First-principles data

CsLuHf2O6 (cesium lutetium hafnium oxide) (space group Pmm2) by revTPSS → calculated electronic band gap 4.09 eV
ordered Sn0.1Si0.4Ge0.5 (space group Imm2) by SCAN → calculated electronic band gap 0.42 eV
MnCoPdNi (space group Pmmm), -1% biaxial strain in the (001) plane by PBEsol → calculated electronic band gap 0.00 eV
alpha-Ga2O3 (space group R-3c), +1.5% uniaxial strain along [1-100] by PBEsol → calculated electronic band gap 2.59 eV; vs observed: unstrained Ga2O3 (α, corundum, R-3c): band gap = 5.1 eV
27R-SiC (space group R3m), +1.2% biaxial strain in the (0001) plane by PBEsol → calculated electronic band gap 1.85 eV; vs observed: unstrained SiC (6H): band gap = 3.03 eV (indirect; same value listed for 0 K and room temperature)
InSb (indium antimonide) (space group F-43m), on the lattice of GaSb by PBEsol → calculated electronic band gap 0.76 eV; vs observed: unstrained InSb (ZnS type, F-43m): band gap = 0.17 eV (298 K)
zinc-blende GaP (space group F-43m) by r2SCAN+D3(BJ) → calculated electronic band gap 1.89 eV; vs observed: band gap = 2.27 eV
ordered Hg0.5Cd0.5S (space group P4/mmm) by PBEsol → calculated electronic band gap 0.00 eV
HfTiO4 (space group Pmmm), +1% biaxial strain in the (001) plane by PBEsol → calculated electronic band gap 1.87 eV; vs observed: HfTiO4 (orthorhombic, Pbcn): optical gap = 3.42 eV (film, annealed, indirect allowed transition, XPS Hf:Ti 0.38:0.62, optical absorption)
Ta-Co-Al compound TaCoAl4 (space group R-3m) by TPSS → calculated electronic band gap 0.00 eV
Zr2Fe2AsI (space group R3m), +1.2% shear strain between [1-100] and [0001] by PBE+U → calculated electronic band gap 0.65 eV
Na2Ti3Cl8 (space group R3m) by HSEsol → calculated electronic band gap 1.54 eV